Computed values

1. uranium oxide telluride in P4/nmm, S_O center, 1 in 8: HSE average DOS within approximately ±0.4 eV of the Fermi level 0.063 states/eV per atom, spin polarization around the Fermi energy 36.12 %, total spin magnetic moment of the cell 16.05 μ_B, largest on-site spin moment 1.694 μ_B
2. CuZn₂Al intermetallic in I4/mmm, Cu_Al× center, 36-atom cell: HSE average DOS within approximately ±0.4 eV of the Fermi level 0.269 states/eV per atom
3. LaPdGeP in P4/nmm, V_La× center, 32-atom cell: HSE average DOS within approximately ±0.4 eV of the Fermi level 0.395 states/eV per atom
4. Ca₃Ag₂Al₉ intermetallic in C2/m, Hg_Al center (8-fold site), 1 in 18: r²SCAN average DOS within approximately ±0.4 eV of the Fermi level 0.246 states/eV per atom
5. Au₃Zn intermetallic in P6̄m2, Ag_Zn center, 1 in 9: HSE (remark: doubtful) average DOS within approximately ±0.4 eV of the Fermi level 0.339 states/eV per atom
6. chromium vanadium tungsten nitride CrV₂WN₄ in P6̄m2: LDA average DOS within approximately ±0.4 eV of the Fermi level 0.513 states/eV per atom
7. Mg₃Pt₂PdGa₃ intermetallic in P31m: OFR2 average DOS within approximately ±0.4 eV of the Fermi level 0.329 states/eV per atom
8. HfZrZn4 in F-43m: HSE average DOS within approximately ±0.4 eV of the Fermi level 0.846 states/eV per atom
9. strontium platinum zinc germanide Sr₂Pt₃ZnGe₄ in C222: BEEF-vdW average DOS within approximately ±0.4 eV of the Fermi level 0.425 states/eV per atom
10. ordered W₃Se₁.₅S₀.₅ in Amm2: rVV10 average DOS within approximately ±0.4 eV of the Fermi level 0.837 states/eV per atom
11. scandium selenide Sc₂Se in P6₃/mmc, Cl_Se center, 1 in 8: LDA average DOS within approximately ±0.4 eV of the Fermi level 1.250 states/eV per atom
12. B2 TiRu in Pm-3m: GGA-PBEsol average DOS within approximately ±0.4 eV of the Fermi level 0.287 states/eV per atom